{"compound": "zinc-blende Si₀.₅Ge₀.₅", "system": "nearest-neighbor P_Ge–v_Si pair, an ordered alloy, charge -1, spin 1, about C3v symmetry, nucleus: Ge with 4 Si at 2.40 to 2.41 Å, 4.09 Å from the atom with the most spin, mean of 3 alike", "method": "DD-PBE0 on HSE06 geometries", "remark": "the ground state is unsure; the isotropic part lacks core polarization", "isotropic ⁷³Ge hyperfine coupling a [MHz]": -3.95, "axial ⁷³Ge hyperfine coupling b (A∥ = a + 2b) [MHz]": -0.76}
{"compound": "rutile germania", "system": "Cu_Ge defect, charge -1, spin 1, about D2h symmetry, nucleus: Ge with 6 O at 1.84 to 1.92 Å, 2.85 Å from the atom with the most spin, mean of 2 alike", "method": "DD-PBE0 on HSE06 geometries", "remark": "the isotropic part lacks core polarization", "isotropic ⁷³Ge hyperfine coupling a [MHz]": 4.82, "axial ⁷³Ge hyperfine coupling b (A∥ = a + 2b) [MHz]": 0.07}
{"compound": "diamond-cubic germanium", "space_group": "Fd3̄m", "system": "N_Ge defect, at the measured lattice, charge 0, spin 1/2, about C3v symmetry, nucleus: Ge with 4 Ge at 2.45 to 2.48 Å, 4.21 Å from the atom with the most spin, mean of 6 alike", "method": "r2SCAN on HSE06 geometries", "remark": "probably depends on the cell's size; sensitive to the k-mesh; rough, as it's sensitive to the k-mesh; the isotropic part lacks core polarization", "isotropic ⁷³Ge hyperfine coupling a [MHz]": -14.3, "axial ⁷³Ge hyperfine coupling b (A∥ = a + 2b) [MHz]": -0.63}